Compound, Case, Method, μ(Co solute) [Bohr magnetons]
Co-doped Σ3 (112)[1-10] symmetric tilt grain boundary of fcc Rh, "substitutional at Rh site, 1.41 solute atoms/nm²", DFT (PBEsol), 1.58